At the MS-B86bl level, the Va_Si (q = 0) defect (site 5 of 5) in ordered RuGe0.125Si0.875 (P4/mmm, no. 123) (32-atom host supercell) shows a density of electronic states g(E) within roughly 0.4 eV on either side of the Fermi level of 0.264 states/eV per atom.
According to SG4, Mg2In5Bi (Pbam, no. 55) has a density of electronic states g(E) within roughly 0.4 eV on either side of the Fermi level of 0.445 states/eV per atom.
According to r2SCAN+rVV10, the Ni_Ti (q = 0) defect in TiRh2Ni (P4/mmm, no. 123) (32-atom host supercell) has a density of electronic states g(E) within roughly 0.4 eV on either side of the Fermi level of 0.913 states/eV per atom, a spin polarisation near the Fermi level of -2.68 %, a total spin magnetic moment of the cell of 7.646 Bohr magnetons and a largest local spin magnetic moment μ_spin of 1.039 Bohr magnetons.
At the DFT-PBEsol level, La2Co2GeSi (P4mm, no. 99) shows a density of electronic states g(E) within roughly 0.4 eV on either side of the Fermi level of 0.729 states/eV per atom, a spin polarisation near the Fermi level of 12.57 %, a polycrystalline shear modulus in the Voigt-Reuss-Hill approximation of 32.75 GPa, a Young's modulus (Voigt–Reuss–Hill average) of 83.65 GPa, a c11 of 140.7 GPa and a c12 of 36.42 GPa.